First-principles data

With r²SCAN+rVV10, we obtain for La3MnAlSe7 (space group P63) a gap slope with pressure of -14.6 meV/GPa, a calculated gap slope with log volume of 0.79 eV, a calculated least direct gap slope with log volume of 0.51 eV, a log moment slope with log volume of 0.15 and a hydrostatic bulk modulus of 53.7 GPa. Calculations on Sr2FeGa3 (space group P63/mmc) with DFT-r2SCAN yield a plasma frequency of 2.20 eV, a rms Fermi velocity of 3.60 ×10⁵ m/s, a resistivity times mean free path of 38.9 ×10⁻¹⁶ Ω m², a lowest plasma frequency of 1.77 eV, a highest plasma frequency of 2.87 eV and a resistivity times mean free path along best axis of 22.4 ×10⁻¹⁶ Ω m². With DFT-r2SCAN, we obtain for La$_{3}$CoSi$_{3}$ (space group No. 12) an elastic constant (C11) of 91.0 GPa, an elastic constant (C12) of 45.7 GPa, an elastic constant (C13) of 31.2 GPa, an elastic constant (C22) of 123 GPa, an elastic constant (C23) of 31.8 GPa and an elastic constant (C33) of 139 GPa. With DFT-r2SCAN, we obtain for TbRuB2 (space group Pnma) a nearest neighbours (B–B) of 1.76 Å, a nearest neighbours (Ru–B) of 2.23 Å and a nearest neighbours (Tb–B) of 2.64 Å. Calculations on VNi15Si4 (space group P4/mmm) with DFT-r2SCAN yield an interband ε2 (3 eV) of 12 and an interband ε2 (5 eV) of 7.5. Calculations on LiLa$_{2}$HO$_{3}$ (space group No. 71) with DFT-r2SCAN yield an elastic constant (C11) of 262 GPa, an elastic constant (C12) of 49.0 GPa, an elastic constant (C13) of 90.0 GPa, an elastic constant (C22) of 237 GPa, an elastic constant (C23) of 84.5 GPa and an elastic constant (C33) of 256 GPa. With DFT-r2SCAN, we obtain for Y$_{2}$Zr$_{4}$Ga$_{3}$N$_{3}$ (space group No. 15) an electrons per atom (filled shells, Y 4d) of 1.8, a band centre from the Fermi level (filled shells, Y 4d) of -2.75 eV, an electrons per atom (filled shells, Zr 4d) of 2.7, a band centre from the Fermi level (filled shells, Zr 4d) of -2.89 eV, an electrons per atom (filled shells, Ga 4s) of 1.1 and a band centre from the Fermi level (filled shells, Ga 4s) of -6.51 eV. With r²SCAN+rVV10, we obtain for Ba$_{2}$AuGaP (space group No. 11) a mean Bader basin volume (Ba) of 28.8 Å³, a mean Bader basin volume (Au) of 35.2 Å³, a mean Bader basin volume (Ga) of 19.3 Å³ and a mean Bader basin volume (P) of 37.6 Å³.